DFT results

Formula	Space group	Functional	Result
monoclinic NpCa2Rb3O6	C2/m, monoclinic	r2SCAN	electron density-of-states effective mass 6.7 m_e; conduction-band effective DOS at 300 K 4.4e+20 per cm³; separation between the lowest conduction band and the next one of the same spin 0.03 eV; E_CBM(opposite spin) − E_CBM 0.50 eV; effective hole mass 24 m_e; density of states effective mass of holes 11 m_e
C14H22N2NiO4S4	P-1	r2SCAN+rVV10	electron density-of-states effective mass 3.6 m_e; conduction-band effective DOS at 300 K 1.7e+20 per cm³; energy separation between the two lowest conduction bands 0.57 eV; effective hole mass 19 m_e; density of states effective mass of holes 9.3 m_e; effective DOS Nv (T = 300 K) 7.1e+20 per cm³
MgMnSiO5	P-1	r2SCAN+U	electron density-of-states effective mass 7.1 m_e; conduction-band effective DOS at 300 K 4.8e+20 per cm³; separation between the lowest conduction band and the next one of the same spin 0.20 eV; effective hole mass 6.7 m_e; density of states effective mass of holes 10 m_e; effective DOS Nv (T = 300 K) 8.5e+20 per cm³
C11H15Cl2NO6	P-1	r2SCAN+rVV10	electron density-of-states effective mass 27 m_e; conduction-band effective DOS at 300 K 3.4e+21 per cm³; energy separation between the two lowest conduction bands 0.00 eV; effective hole mass 5.7 m_e; density of states effective mass of holes 6.1 m_e; effective DOS Nv (T = 300 K) 3.8e+20 per cm³